According to LAK on r2SCAN geometries, an O atom (bonded to 1 In, 1 Ga and 2 Zn; 2.57 Å from the defect) at interstitial H (charge -1; as H on metal; nearest metals Zn at 1.7 Å, In at 1.8 Å, Ga at 3.0 Å, Zn at 3.0 Å and Ga at 3.5 Å) in a-InGaZnO4 (cooling rate 270 K/ps) (remark: such values missed their lab check; a learned potential made the glass; usually not the lowest form at this charge) has a ¹⁷O quadrupolar coupling constant C_Q of -3.04 MHz.